Calculated properties

| Crystal | Space group | Case | Method | Remark | Result |
|---|---|---|---|---|---|
| Nb5B6 | Cmmm | averaged over orientations, single crystal with fully diffuse surfaces, with the a axis shorter than b | PBEsol + a Boltzmann size-effect model | not checked against measurements; its bulk resistivity comes from a calculation that missed its lab check | resistivity at 295 K for a film thickness of 5 nm 23.0 μΩ·cm; resistivity at 295 K for a film thickness of 10 nm 17.2 μΩ·cm; resistivity at 295 K for a film thickness of 20 nm 14.1 μΩ·cm; resistivity at 295 K for a film thickness of 50 nm 12.3 μΩ·cm |
| D1a WNi₄ | - | (100) single crystal, in-plane transport perpendicular to [001], fully diffuse surface scattering (p = 0) | r2SCAN + a Boltzmann size-effect model | not checked against measurements; its bulk resistivity comes from a calculation that missed its lab check | resistivity at 295 K for a film thickness of 5 nm 45.3 μΩ·cm; resistivity at 295 K for a film thickness of 10 nm 38.8 μΩ·cm; resistivity at 295 K for a film thickness of 20 nm 35.6 μΩ·cm |
| Nb₃B₄ | Immm | (111) single crystal, in-plane transport perpendicular to [1-10], fully diffuse surface scattering (p = 0) | r2SCAN + a Boltzmann size-effect model | not checked against measurements; its bulk resistivity comes from a calculation that missed its lab check | resistivity at 295 K for a film thickness of 5 nm 22.5 μΩ·cm; resistivity at 295 K for a film thickness of 10 nm 17.1 μΩ·cm; resistivity at 295 K for a film thickness of 20 nm 14.1 μΩ·cm |
| CaAu2 | Imma | (101) top surface, current in that plane and perpendicular to [11-1], single crystal with fully diffuse surfaces | r2SCAN + a Boltzmann size-effect model | not checked against measurements; its bulk resistivity comes from a calculation that missed its lab check | resistivity at 295 K for a film thickness of 5 nm 30.7 μΩ·cm; resistivity at 295 K for a film thickness of 10 nm 23.4 μΩ·cm; resistivity at 295 K for a film thickness of 20 nm 19.3 μΩ·cm |